{"formula": "monoclinic hafnium oxide", "case": "Mo_Hf defect, net spin moment: 2 μB for charge -2, 1 μB for charge -3", "xc": "HSE06 hybrid DFT", "remark": "one charge is never the lowest (negative U); such values missed their lab check", "relaxation energy in charge state -2, from the equilibrium geometry of charge state -3 [eV]": 1.37, "Huang–Rhys factor in charge state -2, starting from the geometry of charge state -3": 50, "effective phonon energy ħΩ in charge state -2, along the -2/-3 configuration coordinate [meV]": 23, "effective phonon energy ħΩ in charge state -3, along the -2/-3 configuration coordinate [meV]": 26}
{"formula": "4H-SiC", "sg": "P63mc", "case": "interstitial B, net spin 1 μB at charge 0 and 0 μB at charge -1", "xc": "r2SCAN meta-GGA", "remark": "one charge is never the lowest (negative U); such values missed their lab check", "relaxation energy in charge state 0, from the equilibrium geometry of charge state -1 [eV]": 0.66, "Huang–Rhys factor in charge state 0, starting from the geometry of charge state -1": 18, "effective phonon energy ħΩ in charge state 0, along the 0/-1 configuration coordinate [meV]": 34, "relaxation energy in charge state -1, from the equilibrium geometry of charge state 0 [eV]": 0.85, "Huang–Rhys factor in charge state -1, starting from the geometry of charge state 0": 13, "effective phonon energy ħΩ in charge state -1, along the 0/-1 configuration coordinate [meV]": 64}